GaAs (gallium arsenide), (110) facet, 4.0 Å film by PBEsol => electron affinity 3.73 eV; vs expt.: electron affinity = 4.07 eV (single crystal, (110) face, photoelectric threshold minus gap)